Relaxed structures from a DFT study of perovskite SrZrO3 with 1 Al for Zr and 1 Nb for Zr in 8 formula units; lowest arrangement found, stress-free

They can include metastable forms, forms that only their symmetry keeps from distorting, and reference structures, such as a clean host or a free molecule. Many lattices were held, and may come from another functional. Learned potentials proposed many of the starting structures, and made any amorphous part.

A crystal, started in the perovskite structure (AlNbSr8Zr6O24), loosely relaxed in PBEsol with the lattice free:
{"group": "P-1", "cell": {"a": 8.069, "b": 8.079, "c": 8.099, "alpha": 89.93, "beta": 89.93, "gamma": 89.95}, "sites": [["Al", "1g", 0, 0.5, 0.5], ["Nb", "1f", 0.5, 0, 0.5], ["O", "2i", 0.0138, 0.743, 0.4879], ["O", "2i", 0.0152, 0.4895, 0.2585], ["O", "2i", 0.0498, 0.9854, 0.7489], ["O", "2i", 0.0531, 0.2497, 0.9892], ["O", "2i", 0.2428, 0.4898, 0.5171], ["O", "2i", 0.2502, 0.5567, 0.9885], ["O", "2i", 0.2509, 0.9598, 0.0541], ["O", "2i", 0.2579, 0.0194, 0.4595], ["O", "2i", 0.4472, 0.2491, 0.9631], ["O", "2i", 0.4586, 0.9598, 0.7399], ["O", "2i", 0.4797, 0.4576, 0.251], ["O", "2i", 0.4859, 0.7578, 0.4576], ["Sr", "2i", 0.2372, 0.2519, 0.7335], ["Sr", "2i", 0.2374, 0.7324, 0.7336], ["Sr", "2i", 0.2408, 0.7295, 0.2576], ["Sr", "2i", 0.2439, 0.2506, 0.2443], ["Zr", "1a", 0, 0, 0], ["Zr", "1b", 0, 0, 0.5], ["Zr", "1c", 0, 0.5, 0], ["Zr", "1d", 0.5, 0, 0], ["Zr", "1e", 0.5, 0.5, 0], ["Zr", "1h", 0.5, 0.5, 0.5]]}

A crystal, started in the perovskite structure (AlNbSr8Zr6O24), loosely relaxed in PBEsol with the lattice free:
{"group": "R-3", "cell": {"a": 11.437, "c": 13.976}, "sites": [["Al", "3b", 0, 0, 0.5], ["Nb", "3a", 0, 0, 0], ["O", "18f", 0.0128, 0.2273, 0.2361], ["O", "18f", 0.0169, 0.2863, 0.7341], ["O", "18f", 0.0367, 0.1584, 0.9169], ["O", "18f", 0.0757, 0.9137, 0.4201], ["Sr", "6c", 0, 0, 0.2537], ["Sr", "18f", 0.0183, 0.512, 0.2472], ["Zr", "9d", 0, 0.5, 0.5], ["Zr", "9e", 0, 0.5, 0]]}

A crystal, started in the perovskite structure (AlNbSr8Zr6O24), relaxed in PBEsol with the lattice free:
{"group": "P-1", "cell": {"a": 8.074, "b": 8.078, "c": 8.094, "alpha": 90.04, "beta": 90.08, "gamma": 90.04}, "sites": [["Al", "1g", 0, 0.5, 0.5], ["Nb", "1c", 0, 0.5, 0], ["O", "2i", 0.0054, 0.7394, 0.4952], ["O", "2i", 0.0074, 0.4982, 0.2461], ["O", "2i", 0.0456, 0.2577, 0.9986], ["O", "2i", 0.0511, 0.9941, 0.7509], ["O", "2i", 0.2393, 0.492, 0.5039], ["O", "2i", 0.2426, 0.5425, 0.9908], ["O", "2i", 0.2484, 0.9512, 0.0432], ["O", "2i", 0.2495, 0.004, 0.4449], ["O", "2i", 0.4469, 0.0424, 0.7498], ["O", "2i", 0.4626, 0.2517, 0.0537], ["O", "2i", 0.4901, 0.7497, 0.5508], ["O", "2i", 0.4961, 0.5542, 0.2493], ["Sr", "2i", 0.2369, 0.2653, 0.7405], ["Sr", "2i", 0.2372, 0.2585, 0.2642], ["Sr", "2i", 0.2428, 0.7394, 0.267], ["Sr", "2i", 0.252, 0.7533, 0.751], ["Zr", "1a", 0, 0, 0], ["Zr", "1b", 0, 0, 0.5], ["Zr", "1d", 0.5, 0, 0], ["Zr", "1e", 0.5, 0.5, 0], ["Zr", "1f", 0.5, 0, 0.5], ["Zr", "1h", 0.5, 0.5, 0.5]]}

A crystal, started in the perovskite structure (AlNbSr8Zr6O24), relaxed in r2SCAN+rVV10 with the lattice free:
{"group": "P-1", "cell": {"a": 8.091, "b": 8.094, "c": 8.111, "alpha": 90.08, "beta": 90.1, "gamma": 90.07}, "sites": [["Al", "1g", 0, 0.5, 0.5], ["Nb", "1c", 0, 0.5, 0], ["O", "2i", 0.0044, 0.7385, 0.4948], ["O", "2i", 0.0062, 0.4971, 0.2463], ["O", "2i", 0.0442, 0.258, 0.9974], ["O", "2i", 0.0497, 0.9931, 0.7508], ["O", "2i", 0.2385, 0.4936, 0.5036], ["O", "2i", 0.2423, 0.5415, 0.9921], ["O", "2i", 0.2482, 0.9533, 0.0434], ["O", "2i", 0.2494, 0.0032, 0.4468], ["O", "2i", 0.4481, 0.0422, 0.7498], ["O", "2i", 0.4634, 0.2519, 0.0527], ["O", "2i", 0.4915, 0.7495, 0.5497], ["O", "2i", 0.4969, 0.5527, 0.2493], ["Sr", "2i", 0.2368, 0.258, 0.2634], ["Sr", "2i", 0.2372, 0.2649, 0.7397], ["Sr", "2i", 0.2425, 0.7393, 0.2665], ["Sr", "2i", 0.2507, 0.7511, 0.7491], ["Zr", "1a", 0, 0, 0], ["Zr", "1b", 0, 0, 0.5], ["Zr", "1d", 0.5, 0, 0], ["Zr", "1e", 0.5, 0.5, 0], ["Zr", "1f", 0.5, 0, 0.5], ["Zr", "1h", 0.5, 0.5, 0.5]]}

A crystal, started in the perovskite structure (AlNbSr8Zr6O24), relaxed in LDA with the lattice free:
{"group": "P-1", "cell": {"a": 8.006, "b": 8.01, "c": 8.022, "alpha": 90.08, "beta": 90.12, "gamma": 90.07}, "sites": [["Al", "1g", 0, 0.5, 0.5], ["Nb", "1c", 0, 0.5, 0], ["O", "2i", 0.0052, 0.7392, 0.4958], ["O", "2i", 0.0074, 0.4988, 0.2471], ["O", "2i", 0.0481, 0.2577, 0.9993], ["O", "2i", 0.0535, 0.9948, 0.7509], ["O", "2i", 0.2391, 0.4922, 0.5039], ["O", "2i", 0.2427, 0.5448, 0.9908], ["O", "2i", 0.2484, 0.9486, 0.044], ["O", "2i", 0.2495, 0.0035, 0.4423], ["O", "2i", 0.4445, 0.0432, 0.7498], ["O", "2i", 0.4612, 0.2517, 0.0557], ["O", "2i", 0.4905, 0.7497, 0.5531], ["O", "2i", 0.4964, 0.5568, 0.2493], ["Sr", "2i", 0.2362, 0.266, 0.7405], ["Sr", "2i", 0.2365, 0.2588, 0.2651], ["Sr", "2i", 0.2424, 0.7386, 0.2677], ["Sr", "2i", 0.2525, 0.754, 0.7516], ["Zr", "1a", 0, 0, 0], ["Zr", "1b", 0, 0, 0.5], ["Zr", "1d", 0.5, 0, 0], ["Zr", "1e", 0.5, 0.5, 0], ["Zr", "1f", 0.5, 0, 0.5], ["Zr", "1h", 0.5, 0.5, 0.5]]}
